Relaxed structures from a DFT study of Co on Si's site at the 90° Shockley partial in Si (Fd-3m)

They can include metastable forms and reference structures, such as a clean host or a free molecule. Learned potentials proposed many of the starting structures, and made any amorphous part.

The defect in the dipole's cell (CoSi575, charge -2, net moment 1.1 μB), relaxed in r2SCAN:
576
Lattice="18.8602 -18.9094 0.0129 21.0645 18.9094 -0.0214 0 0 15.3992" pbc="T T T"
Si 19.639 -16.153 0.019
Si 21.827 -15.352 0.02
Si 15.07 -12.996 0.016
Si 21.734 -12.996 0.013
Si 17.291 -12.201 0.017
Si 23.917 -12.168 0.012
Si 10.547 -9.868 0.018
Si 17.26 -9.836 0.012
Si 23.889 -9.829 0.006
Si 19.486 -9.05 0.01
Si 19.519 -6.689 0.009
Si 8.261 -5.884 0.01
Si 15.067 -5.897 0.004
Si 21.748 -5.9 0.005
Si 28.261 -5.817 0.04
Si 15.173 -3.533 0.004
Si 21.876 -3.541 0.004
Si 3.677 -2.758 0.021
Si 17.445 -2.756 0.002
Si 17.75 -0.408 0.011
Si 1.081 0.394 0.031
Si 20.272 2.747 0.004
Si 34.013 2.705 0.016
Si 7.344 2.791 0.001
Si 13.753 2.892 0.016
Si 29.329 3.429 0.046
Si 22.52 3.543 0.003
Si 36.222 3.548 0.006
Si 15.963 3.604 0.006
Si 29.36 5.826 0.022
Si 16.019 5.941 0.01
Si 22.625 5.901 0.003
Si 31.606 6.641 0.001
Si 18.23 6.71 0.003
Si 24.867 6.677 0.006
Si 24.896 9.044 0.004
Si 11.631 9.073 -0.008
Si 18.245 9.057 0.007
Si 13.838 9.837 0.029
Si 20.455 9.849 0
Si 27.13 9.829 0.015
Si 20.416 12.205 -0.001
Si 27.104 12.204 0.002
Si 16 12.948 -0.005
Si 22.626 12.994 -0.003
Si 22.532 15.353 -0.005
Si 18.083 16.133 -0.009
Si 3.348 -0.399 0.082
Si 7.634 0.428 0.072
Si 13.801 12.173 0.065
Si 30.452 -2.764 0.223
Si 13.358 0.609 0.261
Si 31.17 -0.581 0.681
Si 11.144 0.614 1.254
Si 33.357 -0.588 1.679
Si 11.724 -3.428 1.805
Si 10.585 2.866 1.759
Si 16.322 -16.147 1.944
Si 18.523 -15.345 1.945
Si 18.422 -12.988 1.939
Si 25.025 -12.959 1.922
Si 13.894 -12.255 1.939
Si 20.629 -12.197 1.937
Si 13.891 -9.863 1.93
Si 20.596 -9.841 1.933
Si 27.185 -9.818 1.905
Si 16.13 -9.062 1.939
Si 29.397 -9.074 1.926
Si 9.429 -9.043 1.944
Si 22.804 -9.041 1.933
Si 16.166 -6.686 1.94
Si 22.834 -6.69 1.931
Si 29.36 -6.75 1.904
Si 9.435 -6.64 1.931
Si 18.411 -5.905 1.935
Si 25.05 -5.915 1.916
Si 11.685 -5.826 1.869
Si 25.234 -3.57 1.888
Si 4.834 -3.535 1.95
Si 18.526 -3.543 1.936
Si 27.514 -2.877 1.882
Si 33.723 -2.888 1.937
Si 20.779 -2.752 1.921
Si 14.06 -2.703 1.907
Si 27.649 -0.486 1.86
Si 21.056 -0.401 1.909
Si 23.327 0.384 1.854
Si 37.707 0.402 1.917
Si 23.63 2.734 1.915
Si 4.078 2.76 1.934
Si 16.979 2.755 1.936
Si 32.73 3.384 1.934
Si 19.204 3.546 1.931
Si 25.921 3.483 1.909
Si 6.23 3.608 1.905
Si 12.72 3.73 1.921
Si 32.72 5.799 1.922
Si 19.304 5.901 1.929
Si 25.992 5.861 1.919
Si 12.736 6.039 1.929
Si 14.952 6.742 1.935
Si 21.527 6.697 1.927
Si 8.344 6.769 1.863
Si 28.267 9.027 1.939
Si 14.946 9.071 1.946
Si 21.557 9.057 1.927
Si 23.782 9.845 1.926
Si 17.148 9.85 1.931
Si 17.105 12.194 1.929
Si 23.754 12.21 1.924
Si 19.3 12.989 1.924
Si 25.978 13.008 1.927
Si 19.199 15.34 1.915
Si 21.388 16.141 1.917
Si 21.079 18.501 1.928
Si 31.555 -5.983 2.017
Si 7.059 -2.707 1.957
Si 14.541 -0.376 2.007
Si 4.481 0.413 2.002
Si 16.757 0.401 1.959
Si 30.382 2.651 2.034
Si 28.25 6.628 1.96
Si 31.535 -3.652 2.083
Si 6.795 -0.34 2.107
Si 29.813 0.348 2.328
Si 11.244 -0.344 3.462
Si 26.532 0.341 3.746
Si 34.264 0.342 3.691
Si 9.475 3.683 3.695
Si 26.089 -9.067 3.838
Si 12.773 -9.032 3.847
Si 26.092 -6.74 3.846
Si 12.792 -6.634 3.824
Si 21.876 -3.548 3.833
Si 24.119 -2.771 3.806
Si 10.663 -2.65 3.753
Si 24.31 -0.415 3.81
Si 36.57 -0.415 3.794
Si 1.103 0.403 3.848
Si 33.986 2.707 3.833
Si 13.696 2.782 3.826
Si 22.532 3.538 3.84
Si 36.209 3.533 3.839
Si 22.634 5.901 3.846
Si 9.453 6.007 3.764
Si 24.879 6.681 3.841
Si 24.912 9.058 3.845
Si 20.408 12.195 3.849
Si 27.146 12.251 3.848
Si 22.616 12.984 3.847
Si 22.514 15.341 3.842
Si 18.098 16.144 3.842
Si 19.647 -16.147 3.87
Si 21.833 -15.343 3.871
Si 15.063 -13.01 3.859
Si 21.734 -12.992 3.862
Si 17.287 -12.212 3.862
Si 23.926 -12.193 3.857
Si 10.546 -9.873 3.864
Si 17.261 -9.848 3.859
Si 23.889 -9.85 3.854
Si 19.485 -9.058 3.857
Si 19.519 -6.697 3.855
Si 28.31 -6.044 3.858
Si 15.051 -5.871 3.862
Si 21.743 -5.902 3.851
Si 8.322 -5.805 3.864
Si 28.336 -3.737 3.88
Si 34.805 -3.609 3.881
Si 15.132 -3.496 3.867
Si 8.313 -3.39 3.854
Si 3.652 -2.768 3.865
Si 17.424 -2.743 3.861
Si 3.335 -0.406 3.872
Si 17.734 -0.395 3.919
Si 13.442 0.423 3.899
Si 20.002 0.396 3.867
Si 20.283 2.746 3.852
Si 26.992 2.679 3.865
Si 7.3 2.892 3.857
Si 15.913 3.554 3.856
Si 29.354 5.821 3.917
Si 15.997 5.907 3.858
Si 31.605 6.633 3.855
Si 18.213 6.689 3.852
Si 11.645 6.777 3.851
Si 18.235 9.04 3.851
Si 11.632 9.098 3.855
Si 13.848 9.828 3.877
Si 20.444 9.838 3.852
Si 27.15 9.859 3.855
Si 13.818 12.154 3.899
Si 16.004 12.958 3.864
Si 30.467 -2.871 4.048
Si 29.32 3.423 3.98
Si 7.709 0.601 4.124
Si 29.907 -0.617 4.536
Si 9.915 0.605 5.123
Si 27.692 -0.614 5.52
Si 10.453 2.85 5.627
Si 11.715 -3.437 5.738
Si 33.411 -0.43 5.719
Si 37.701 0.395 5.712
Si 8.359 6.748 5.714
Si 21.105 18.509 5.747
Si 16.299 -16.156 5.789
Si 18.507 -15.357 5.794
Si 18.412 -12.998 5.79
Si 25.024 -12.944 5.796
Si 13.937 -12.208 5.784
Si 20.621 -12.206 5.788
Si 20.585 -9.85 5.785
Si 13.912 -9.833 5.771
Si 27.193 -9.828 5.759
Si 22.793 -9.057 5.778
Si 29.401 -9.067 5.797
Si 9.428 -9.049 5.79
Si 16.146 -9.048 5.781
Si 16.178 -6.682 5.777
Si 22.814 -6.71 5.778
Si 29.392 -6.746 5.807
Si 9.434 -6.648 5.786
Si 31.596 -6 5.849
Si 18.42 -5.904 5.778
Si 25.026 -5.942 5.771
Si 11.68 -5.834 5.762
Si 4.817 -3.552 5.782
Si 25.091 -3.605 5.765
Si 18.54 -3.547 5.77
Si 27.299 -2.894 5.769
Si 20.794 -2.751 5.761
Si 33.704 -2.794 5.793
Si 7.028 -2.71 5.771
Si 14.022 -2.697 5.816
Si 21.075 -0.403 5.783
Si 4.321 0.407 5.823
Si 16.599 0.408 5.843
Si 23.313 0.397 5.759
Si 16.967 2.75 5.784
Si 23.608 2.747 5.774
Si 4.082 2.772 5.783
Si 19.2 3.54 5.774
Si 25.88 3.519 5.769
Si 32.855 3.507 5.79
Si 6.239 3.63 5.8
Si 12.667 3.582 5.754
Si 12.706 5.928 5.761
Si 19.301 5.899 5.776
Si 25.976 5.886 5.774
Si 32.781 5.88 5.777
Si 14.918 6.699 5.784
Si 21.529 6.688 5.772
Si 28.228 6.665 5.81
Si 14.932 9.04 5.798
Si 21.555 9.049 5.774
Si 28.258 9.049 5.788
Si 17.141 9.817 5.778
Si 23.781 9.834 5.772
Si 17.11 12.16 5.774
Si 23.748 12.199 5.77
Si 19.298 12.987 5.773
Si 25.97 12.993 5.771
Si 19.209 15.344 5.769
Si 21.399 16.145 5.769
Si 31.58 -3.677 5.915
Si 6.53 -0.375 5.884
Si 14.278 -0.336 5.944
Si 30.632 2.678 5.889
Si 31.225 0.369 6.182
Si 9.821 -0.373 7.31
Si 26.773 0.333 7.533
Si 10.414 -2.682 7.596
Si 24.452 -0.41 7.635
Si 34.513 0.369 7.609
Si 9.471 3.674 7.587
Si 9.445 5.997 7.641
Si 19.641 -16.15 7.72
Si 21.83 -15.348 7.72
Si 15.069 -12.998 7.715
Si 21.738 -12.99 7.713
Si 17.29 -12.202 7.717
Si 23.924 -12.16 7.711
Si 10.547 -9.866 7.717
Si 17.259 -9.837 7.712
Si 23.897 -9.818 7.707
Si 12.781 -9.053 7.697
Si 19.484 -9.051 7.71
Si 26.106 -9.036 7.684
Si 12.813 -6.669 7.674
Si 19.515 -6.69 7.708
Si 26.122 -6.696 7.698
Si 8.26 -5.884 7.71
Si 15.066 -5.897 7.703
Si 21.742 -5.9 7.704
Si 28.336 -5.931 7.725
Si 28.381 -3.585 7.72
Si 34.805 -3.632 7.694
Si 8.189 -3.51 7.698
Si 15.174 -3.532 7.701
Si 21.848 -3.541 7.7
Si 3.676 -2.759 7.722
Si 17.446 -2.755 7.697
Si 24.082 -2.753 7.687
Si 17.75 -0.408 7.709
Si 36.723 -0.411 7.667
Si 1.084 0.396 7.734
Si 19.986 0.399 7.688
Si 20.272 2.747 7.702
Si 27.024 2.693 7.662
Si 34.013 2.704 7.718
Si 7.345 2.79 7.701
Si 13.753 2.893 7.717
Si 29.331 3.431 7.746
Si 22.52 3.542 7.7
Si 36.222 3.547 7.707
Si 15.963 3.605 7.706
Si 29.36 5.828 7.722
Si 16.018 5.943 7.711
Si 22.624 5.901 7.701
Si 31.606 6.643 7.7
Si 11.65 6.738 7.684
Si 18.23 6.71 7.704
Si 24.867 6.676 7.702
Si 24.895 9.044 7.702
Si 11.642 9.06 7.694
Si 18.244 9.058 7.708
Si 13.847 9.826 7.729
Si 20.454 9.848 7.7
Si 27.129 9.83 7.714
Si 20.414 12.205 7.7
Si 27.103 12.205 7.702
Si 16.014 12.941 7.694
Si 22.625 12.993 7.697
Si 22.53 15.352 7.697
Si 18.102 16.133 7.695
Si 3.35 -0.399 7.783
Si 7.635 0.427 7.771
Si 13.819 12.159 7.764
Si 30.595 -2.854 7.87
Si 13.359 0.609 7.961
Si 31.131 -0.608 8.369
Si 11.145 0.614 8.954
Si 33.336 -0.608 9.369
Si 11.726 -3.428 9.505
Si 10.586 2.865 9.459
Si 16.322 -16.148 9.644
Si 18.523 -15.346 9.645
Si 18.421 -12.989 9.639
Si 25.026 -12.959 9.622
Si 13.893 -12.256 9.638
Si 20.629 -12.197 9.636
Si 13.89 -9.864 9.629
Si 20.594 -9.841 9.631
Si 27.185 -9.819 9.606
Si 16.128 -9.063 9.638
Si 29.403 -9.094 9.629
Si 9.429 -9.042 9.643
Si 22.802 -9.04 9.632
Si 29.391 -6.774 9.64
Si 16.163 -6.687 9.639
Si 22.829 -6.689 9.629
Si 9.436 -6.639 9.63
Si 18.408 -5.906 9.634
Si 25.045 -5.908 9.623
Si 11.686 -5.826 9.569
Si 25.133 -3.555 9.615
Si 18.518 -3.543 9.635
Si 33.741 -2.899 9.637
Si 27.348 -2.782 9.629
Si 14.062 -2.703 9.606
Si 20.766 -2.75 9.624
Si 21.05 -0.399 9.609
Si 27.606 -0.425 9.579
Si 23.319 0.39 9.56
Si 37.706 0.4 9.62
Si 23.627 2.738 9.615
Si 4.079 2.76 9.634
Si 16.979 2.755 9.636
Si 32.728 3.383 9.633
Si 19.205 3.546 9.631
Si 25.917 3.49 9.613
Si 6.23 3.608 9.605
Si 12.72 3.729 9.623
Si 32.718 5.799 9.622
Si 19.304 5.9 9.629
Si 25.99 5.866 9.619
Si 12.737 6.038 9.635
Si 14.952 6.743 9.638
Si 21.528 6.696 9.627
Si 8.344 6.768 9.561
Si 28.267 9.028 9.638
Si 21.556 9.056 9.627
Si 17.148 9.85 9.634
Si 23.782 9.844 9.626
Si 17.104 12.194 9.638
Si 23.753 12.209 9.625
Si 19.299 12.988 9.628
Si 25.978 13.008 9.627
Si 19.198 15.339 9.627
Si 21.387 16.141 9.622
Si 21.079 18.501 9.629
Si 31.583 -6.008 9.728
Si 4.834 -3.535 9.65
Si 7.059 -2.707 9.657
Si 14.543 -0.376 9.707
Si 4.482 0.413 9.702
Si 16.759 0.401 9.658
Si 30.379 2.643 9.732
Si 28.249 6.63 9.66
Si 14.947 9.073 9.655
Si 31.567 -3.684 9.806
Si 6.796 -0.34 9.807
Si 29.804 0.336 10.033
Si 11.245 -0.344 11.162
Si 34.245 0.332 11.387
Si 9.475 3.682 11.394
Si 26.087 -9.066 11.537
Si 12.773 -9.032 11.546
Si 26.088 -6.739 11.549
Si 12.792 -6.634 11.524
Si 28.31 -3.722 11.525
Si 21.849 -3.548 11.545
Si 24.079 -2.763 11.544
Si 10.665 -2.65 11.452
Si 24.298 -0.408 11.518
Si 36.558 -0.418 11.489
Si 1.104 0.403 11.547
Si 26.516 0.364 11.479
Si 33.982 2.7 11.532
Si 13.696 2.781 11.528
Si 22.532 3.538 11.543
Si 36.205 3.53 11.538
Si 22.635 5.901 11.547
Si 9.453 6.007 11.464
Si 24.88 6.681 11.544
Si 24.912 9.057 11.546
Si 27.147 12.251 11.547
Si 22.616 12.983 11.548
Si 22.515 15.34 11.544
Si 19.648 -16.147 11.57
Si 21.833 -15.343 11.57
Si 15.061 -13.013 11.559
Si 21.734 -12.992 11.562
Si 17.284 -12.215 11.561
Si 23.926 -12.193 11.556
Si 10.546 -9.873 11.563
Si 17.258 -9.849 11.558
Si 23.888 -9.849 11.553
Si 19.483 -9.06 11.556
Si 19.515 -6.699 11.553
Si 28.302 -6.03 11.559
Si 15.052 -5.871 11.562
Si 21.738 -5.903 11.552
Si 8.322 -5.805 11.564
Si 34.782 -3.608 11.605
Si 15.132 -3.496 11.568
Si 8.315 -3.39 11.554
Si 3.653 -2.768 11.566
Si 17.424 -2.743 11.564
Si 3.336 -0.407 11.571
Si 17.734 -0.396 11.62
Si 13.443 0.423 11.599
Si 20.002 0.395 11.57
Si 20.284 2.746 11.553
Si 26.987 2.693 11.573
Si 7.3 2.892 11.556
Si 15.913 3.554 11.557
Si 29.355 5.821 11.614
Si 15.997 5.907 11.561
Si 31.605 6.634 11.555
Si 18.213 6.689 11.553
Si 11.643 6.78 11.555
Si 18.235 9.04 11.554
Si 11.628 9.103 11.57
Si 13.845 9.83 11.587
Si 20.445 9.838 11.553
Si 27.15 9.859 11.555
Si 13.812 12.156 11.634
Si 20.407 12.194 11.552
Si 15.998 12.96 11.572
Si 18.082 16.142 11.551
Si 30.446 -2.875 11.734
Si 29.32 3.424 11.678
Si 7.71 0.601 11.824
Si 29.895 -0.625 12.24
Si 9.916 0.606 12.823
Si 27.681 -0.667 13.215
Si 10.452 2.851 13.327
Si 11.715 -3.437 13.438
Si 33.4 -0.433 13.421
Si 37.696 0.394 13.405
Si 8.358 6.748 13.412
Si 21.101 18.509 13.443
Si 16.297 -16.156 13.488
Si 18.505 -15.358 13.492
Si 18.411 -12.999 13.489
Si 25.023 -12.945 13.495
Si 13.936 -12.208 13.484
Si 20.619 -12.208 13.488
Si 20.583 -9.852 13.484
Si 13.912 -9.833 13.47
Si 27.19 -9.829 13.459
Si 22.79 -9.06 13.477
Si 9.428 -9.049 13.49
Si 16.146 -9.049 13.481
Si 29.385 -9.037 13.501
Si 16.178 -6.682 13.477
Si 22.811 -6.713 13.475
Si 29.346 -6.706 13.544
Si 9.435 -6.649 13.485
Si 18.422 -5.905 13.479
Si 25.019 -5.945 13.474
Si 11.68 -5.834 13.462
Si 4.819 -3.552 13.481
Si 25.121 -3.612 13.46
Si 18.538 -3.547 13.478
Si 27.356 -2.965 13.485
Si 20.79 -2.752 13.478
Si 33.633 -2.8 13.506
Si 7.029 -2.71 13.471
Si 14.022 -2.698 13.517
Si 21.074 -0.404 13.488
Si 4.321 0.407 13.522
Si 16.599 0.407 13.543
Si 23.313 0.397 13.471
Si 16.967 2.748 13.484
Si 23.609 2.746 13.478
Si 4.081 2.771 13.483
Si 19.201 3.539 13.475
Si 25.88 3.52 13.48
Si 32.852 3.506 13.488
Si 6.239 3.63 13.499
Si 12.667 3.584 13.454
Si 12.704 5.931 13.464
Si 19.302 5.898 13.477
Si 25.977 5.887 13.479
Si 32.781 5.879 13.476
Si 14.917 6.699 13.486
Si 21.529 6.688 13.473
Si 28.229 6.664 13.51
Si 14.929 9.041 13.505
Si 21.557 9.048 13.474
Si 28.259 9.048 13.487
Si 17.139 9.82 13.48
Si 23.782 9.833 13.473
Si 17.107 12.163 13.48
Si 23.749 12.198 13.47
Si 19.295 12.987 13.475
Si 25.971 12.993 13.471
Si 19.204 15.345 13.471
Si 21.395 16.144 13.469
Si 31.555 -5.977 13.566
Si 6.531 -0.375 13.583
Si 14.278 -0.337 13.645
Si 30.629 2.679 13.586
Si 31.476 -3.653 13.666
Si 31.22 0.374 13.883
Si 9.82 -0.373 15.01
Si 26.795 0.303 15.23
Si 10.413 -2.682 15.295
Si 24.469 -0.422 15.336
Si 34.517 0.372 15.302
Si 9.47 3.676 15.286
Si 9.443 5.999 15.34
Si 12.781 -9.054 15.397
Si 26.093 -9.052 15.382
Si 12.813 -6.67 15.374
Si 26.115 -6.721 15.394
Co 28.395 -3.581 15.38
Si 34.779 -3.625 15.39
Si 8.189 -3.51 15.398
Si 24.123 -2.768 15.389
Si 36.724 -0.41 15.363
Si 19.985 0.399 15.391
Si 27.028 2.67 15.363
Si 11.646 6.749 15.382
